DFT results

* SrCa5Sn10 in Amm2: LAK (remark: doubtful: it includes the strain energy of another functional's geometry) ΔE_mix vs. Cmcm Sr3Sn5 and Cmcm Ca3Sn5 11.73 meV/atom